Calculated properties

At the r2SCAN level, the (0 0 1) facet of Fe<sub>2</sub>Pd<sub>5</sub> (C2/c) (10.5 Å thick layer) shows a vacuum work function of 4.5 eV. At the r2SCAN level, the (11-20) facet of TaMo<sub>2</sub>CN<sub>2</sub> (P-6m2) (5.8 Å thick layer) shows a vacuum work function of 4.4 eV. At the r2SCAN+SOC level, the (1 0 1) facet of W<sub>6</sub>Mo (I4/mmm) (9.4 Å thick layer) shows a vacuum work function of 4.0 eV. At the PBEsol level, the (1 1 0) facet of In<sub>4</sub>HgTe<sub>3</sub> (P2/c) (11.1 Å thick layer) shows a vacuum work function of 4.4 eV. At the r2SCAN level, the (0 0 1) facet of Co<sub>2</sub>Cu<sub>2</sub>Al (I4/mmm) (7.1 Å thick layer) (remark: doubtful) shows a vacuum work function of 4.5 eV. According to HSE06, the (100) surface of Ta5Mo2 (I4/mmm) (6.4 Å film) has a vacuum work function of 3.9 eV. At the r2SCAN level, a (001) film of BaSr (about 10 Å thick, with Ca for the outermost Sr) shows a vacuum work function of 2.4 eV. At the HSE06 level, a (100) thin film of Ag<sub>8</sub>Cu (approximately 9 Å thick, {731} in cubic notation, with palladium replacing the outermost silver) shows a vacuum work function of 4.4 eV.